Formula & Space group & System & Method & Remark & Result \\
\hline
initially bare α-quartz SiO2(0001), closed by siloxane bridges, then modified (added HF: 0.7 per nm²) & - & recoil ejection of F from the surface, kick along the outward normal to the F atom, which has 1 F-Si bond to the surface and is outermost, 1.44 nm² cell at 0 K, one trajectory after a recoil of 8.162 eV & r²SCAN molecular dynamics & - & potential energy change at 6.22 fs 2.12 eV; potential energy change at 13.91 fs 4.35 eV; potential energy change at 22.9 fs 5.78 eV; potential energy change at 34.9 fs 6.47 eV; potential energy change at 51.4 fs 6.93 eV \\
Bi2PdO4 & I4cm & r2SCAN structure & r²SCAN + Boltzmann transport with a constant mean free path & not checked against measurements; it has a gap, or nearly one, in some functional, so may be no metal & transverse orbital magnetoresistance ratio averaged over three axes for field times mean free path of 100 T nm 1.0 %; transverse orbital magnetoresistance ratio averaged over three axes for field times mean free path of 1000 T nm 47 %; relative resistivity change from orbital motion in a longitudinal magnetic field, averaged over three axes at Bℓ = 100 T nm 0.37 %; relative resistivity change from orbital motion in a longitudinal magnetic field, averaged over three axes at Bℓ = 1000 T nm 4.2 % \\
amorphous ternary oxide containing indium and zinc in a mole ratio of 1 to 3 & - & Zn atom (bonded to 5 O; to 4 O without the defect; 3.34 Å from the defect) at an O vacancy (charge +2; the missing O was bonded to 2 In and 2 Zn; nearest metals In at 2.1 Å, Zn at 2.6 Å, Zn at 2.6 Å, In at 2.7 Å and Zn at 3.2 Å) & DFT (r2SCAN) & not checked against measurements; a learned potential made the glass; includes a lasting rearrangement of the glass; without the cell's charged background, about 0.2 eV higher per unit of positive charge; with the core hole its sign may differ & Zn 1s XPS binding energy shift (initial-state approximation) referenced to the mean of all Zn sites in the defect-free film 0.44 eV; Zn 1s binding energy shift in the initial-state approximation, relative to the same atom without the defect -0.15 eV \\
entrance-channel complex of the gas-phase Ru(C6H6) + Si(NH2)4 → RuH(NHSi(NH2)3)(C6H6) reaction & - & triplet; second reactant: a molecular model of an amino group; surface modeled: silicon nitride & r²SCAN-D4//ωB97X-D3(BJ) (ωB97X-V for some structures) & not checked against measurements & H − H(separated reactants) at 298 K -123.5 kJ/mol \\